Computed values

TaNbTe₂Se₂, ultrathin sheet
functional: DFT-PBE
electronic DOS in a window of about ±0.4 eV centered on the Fermi energy: 0.691 states/eV per atom

MgCd₃S₂Te₂ (112̄0) (space group R3m, No. 160), 4.3 Å thin film
functional: DFT-PBE
ionization energy: 5.8 eV

H₅As₃O₁₀ (space group P1̄, No. 2)
functional: r²SCAN+D4
calculated Eg (direct): 3.774 eV

PdNiSi₂ (100) (space group Pmn2₁, No. 31), 3.4 Å thin film
functional: DFT-r2SCAN
remark: doubtful: it includes the strain energy of another functional's geometry
specific surface energy: 1.5 J/m2